DFT results

Formula & Symmetry & Case & Theory & Result & experimental value \\
\hline
zinc-blende AlAs & F-43m & -0.8% biaxial strain in the (110) plane & PBEsol & hole effective mass (harmonic mean over directions) 0.236 m0; Hill shear modulus 39.99 GPa; VRH Young's modulus 102.0 GPa; strain energy per atom 1.383 meV/atom; half-trace of the in-plane stress tensor (compression negative) -1.203 GPa & unstrained AlAs (F-43m): shear modulus 44 GPa, Young's modulus 116 GPa \\
calcite CaCO3 & R-3c & - & PBEsol & hole effective mass (harmonic mean over directions) 2.452 m0 & - \\
cesium auride & Pm$\bar{3}$m, #221 & - & LDA & hole effective mass (harmonic mean over directions) 0.143 m0 & - \\
HfSiC$_2$ & P3m1, #156 & - & revPBE & hole effective mass (harmonic mean over directions) 0.947 m0 & - \\
β-silicon carbide & - & - & r²SCAN & hole effective mass (harmonic mean over directions) 0.478 m0 & hole mass 0.45 m_e (3C) \\
AlScN$_2$ & P4/mmm, #123 & - & PBEsol & hole effective mass (harmonic mean over directions) 0.270 m0; Hill shear modulus 178.1 GPa; VRH Young's modulus 423.5 GPa; elastic stiffness c11 488.0 GPa; elastic stiffness c12 64.12 GPa & - \\
In$_3$BP$_4$ & P$\bar{4}$3m, #215 & - & BLYP & hole effective mass (harmonic mean over directions) 0.525 m0; mixing energy relative to InP and BP in the F$\bar{4}$3m structure 214.3 meV/atom & - \\
strontium hydride & Fm$\bar{3}$m, #225 & - & PBE+D3(BJ) & hole effective mass (harmonic mean over directions) 0.335 m0 & - \\